DFT results

When MoZrTi2Si4 (Pmm2) is calculated with r²SCAN, the E_f is -0.41 eV/atom.
When Ni3ZnO4 (R-3m) (ε_biax = -1% in the (0001) plane) is calculated with PBEsol+U, the maximum local spin moment is 1.702 μ_B.
When HfMoNb2N4 (Pmm2) is calculated with GGA-PBE, the calculated band gap is 0.00 eV.
We ran RPBE on MoO3 (Pna2_1) and found that its average electron effective mass is 0.44 mₑ.
We ran PET-MAD-S 1.6 (machine-learned potential) on LiY6In (P-6m2) (at the lattice parameters of CaY6Li) and found that its bulk modulus K is 28 GPa.
When Ti3HfSi4 (P2_1/m) is calculated with PW91, the density of states within about 0.4 eV of the Fermi energy is 0.385 states/eV per atom.
We ran HSE06@PBE on a sheet of GaSe and found that its calculated band gap is 3.01 eV.
When YNaAsBr (R3m) (ε_biax = +1% in the (0001) plane) is calculated with DFT-LDA, the atomic volume is 25.6 Å^3/atom.
We ran DFT-LDA on Pd10YNa (P6/mmm) and found that its density of states within about 0.4 eV of the Fermi energy is 0.822 states/eV per atom.
When GeIn3SbS7 (P3m1) is calculated with HSE, the calculated E_g (direct) is 1.444 eV.
We ran PBE+D3(BJ) on berndtite (SnS2) (P-3m1) (ε_biax = -0.8% in the (0001) plane) and found that its energy relative to the unstrained structure is 1.399 meV/atom and its mean in-plane stress σ_∥ (positive = tensile) is -1.212 GPa.
When Cu5In3O4 (Cm) is calculated with SevenNet-0 (machine-learned potential) (remark: without LO-TO splitting), the maximum zone-center phonon frequency (no LO-TO splitting) is 659 1/cm.
When AuBr (P4_2/ncm) (under uniaxial strain of -1.5% in the [100] direction) is calculated with vdW-DF-cx (remark: without LO-TO splitting), the maximum zone-center phonon frequency (no LO-TO splitting) is 241 1/cm.
When SrSbFeMnO6 (R3) is calculated with PBE+U, the magnetic moment is 0.80 μB per atom.
We ran GGA-PBEsol on SnSiO4 (Cmmm) and found that its maximum first-shell O–neighbour separation r_max is 2.279 Å.
When layered LiCoO2 (R-3m) (-0.5% biaxial strain in the (11-20) plane) is calculated with GLLB-SC (remark: doubtful), the average electron effective mass is 1.73 mₑ.